First-principles data

PBE predicts that ZnCd3O4 (space group Pm-3m, cubic) (remark: doubtful: the cell and its end members may not have kept one structure) has a formation energy referenced to the Fm-3m phases of CdO and ZnO of 67.51 meV/atom.

PBE gives Zn3CdO4 (space group Pm-3m, cubic) (remark: doubtful: the cell and its end members may not have kept one structure) a formation energy referenced to the Fm-3m phases of CdO and ZnO of 84.98 meV/atom.

PBE+D3(BJ) predicts that ZnCdO2 (space group P4/mmm) (remark: doubtful: it includes the strain energy of another functional's geometry) has a formation energy referenced to the Fm-3m phases of CdO and ZnO of 106.7 meV/atom.